Compound, Symmetry, Method, Result
Mg7Si8O22(O2), C2/m, r2SCAN meta-GGA, second-order elastic constant C44 75.3 GPa; second-order elastic constant C55 27.3 GPa; second-order elastic constant C66 43.3 GPa; second-order elastic constant C15 -19.4 GPa; second-order elastic constant C25 11.0 GPa; second-order elastic constant C35 -8.0 GPa
Sc₂Al₃Ge₂ (scandium aluminum germanide), "C2/m, No. 12", r2SCAN meta-GGA, second-order elastic constant C46 -0.1 GPa